DFT results

Task: estimate the HISS result for Hf6GaP2(10-10) in P-62m (12.3 Å thick layer) (remark: doubtful: it includes the strain energy of another functional's geometry).
Answer: surface energy per unit area 1.96 J m-2

Q: What does HISS give for Zr3RhGa5(10-10) in P-62m (17.2 Å thick layer) (remark: doubtful: it includes the strain energy of another functional's geometry)?
A: The surface energy per unit area is 1.64 J m-2.

Task: estimate the r²SCAN+SOC result for Ba2Au2Sn(010) in Immm (9.6 Å thick layer) (remark: doubtful: it includes the strain energy of another functional's geometry).
Answer: surface energy per unit area 0.49 J m-2

Task: estimate the WC result for Cu6Al(0001) in R-3m (14.3 Å thick layer) (remark: doubtful: it includes the strain energy of another functional's geometry).
Answer: surface energy per unit area 1.96 J m-2

Task: estimate the BEEF-vdW result for Ti2Sn(001) in I4/mmm (13.5 Å thick layer).
Answer: surface energy per unit area 2.66 J m-2

Q: What does r²SCAN+SOC give for Pt4PdZn5(110) in P4/mmm (8.0 Å thick layer) (remark: doubtful: it includes the strain energy of another functional's geometry)?
A: The surface energy per unit area is 1.77 J m-2.

Task: estimate the r²SCAN result for Pd2SeS3(100) in P2_1 (11.5 Å thick layer).
Answer: surface energy per unit area 0.63 J m-2

Q: What does HSEsol give for CrAl(001) in P4/nmm (11.6 Å thick layer) (remark: doubtful: it includes the strain energy of another functional's geometry)?
A: The surface energy per unit area is 1.21 J m-2.

Task: estimate the PET-OMAD-S (machine-learned potential) result for TaRh2(100) in Cmmm (5.8 Å thick layer).
Answer: surface energy per unit area 2.75 J m-2

Q: What does LDA give for CdSiN2(010) in Pna2_1 (16.7 Å thick layer) (remark: doubtful: it includes the strain energy of another functional's geometry)?
A: The surface energy per unit area is 2.09 J m-2.

Q: What does PBEsol give for marcasite-type nickel diselenide(001) in Pnnm (3.6 Å thick layer)?
A: The surface energy per unit area is 0.46 J m-2.

Task: estimate the PBEsol result for VMoTaO6(101) in P-42_1m (8.3 Å thick layer).
Answer: surface energy per unit area 1.66 J m-2